DFT results

SnAl2 (Immm)
functional: DFT (LDA)
DOS near EF (about ±0.2 eV): 0.454 states/eV per atom
mean Fermi velocity ⟨vF⟩: 13.76 10⁵ m/s

TiTaCo6 (P4/mmm), (100) in-plane biaxial strain of +4.5%
functional: DFT-PBE
DOS near EF (about ±0.2 eV): 1.058 states/eV per atom
spin polarization around the Fermi energy: -76.13 %
maximum site-projected spin moment: 1.208 μB
E_strained − E_unstrained: 30.23 meV/atom
half-trace of the in-plane stress tensor (compression negative): 8.414 GPa